DFT results

When the Si_Al–H_i center in sapphire (alumina) (-1 charge state, S = 1/2, symmetry close to C3) is calculated with PBEsol on HSE06 geometries, the total spin population on the Al atoms is 0.04 electrons, the total spin population on the H atoms is 0.01 electrons, the total spin population on the O atoms is 0.44 electrons and the total spin population on the Si atoms is 0.52 electrons.